DFT results

RPBE ΔSCF on r²SCAN+rVV10 geometries predicts that a surface Ni atom (bonded to 5 Si, and to Mg of the adsorbate; 0.1 Å below the adsorbate-free surface's top heavy atom) beside intact adsorbed MgCp2 on bare Pnma-NiSi(010) (shortest cell edge along b) (coverage 0.89 per nm²) (remark: its lab check passed, but had no case like this; the thin slab distorts; the surface is metastable, as it has a lower form; partly dissociated, with a bond stretched by over 18%; its calibration, in a metal, may not carry over; at best metastable, as a reacted form is lower) has a Ni 2p3/2 core-level binding energy (CLBE, Fermi-level reference, aligned to one measured peak) of 853.13 eV.

r²SCAN ΔSCF on r²SCAN+rVV10 geometries gives a surface Ni atom (bonded to H, 6 Al and 4 Ni, and to Si of the adsorbate; level with the adsorbate-free surface's top heavy atom) beside intact adsorbed SiH3 on clean NiAl(110) slab (coverage 1.08 per nm²) (remark: its lab check passed, but had no case like this) a Ni 2p3/2 core-level binding energy (CLBE, Fermi-level reference, aligned to one measured peak) of 853.09 eV, a Ni 2p3/2 binding energy shift relative to the substrate peak of 0.22 eV, an initial-state contribution to the Ni 2p3/2 core-level shift relative to the substrate peak of 0.29 eV and a Ni 2p3/2 final-state shift vs. the substrate line of -0.07 eV.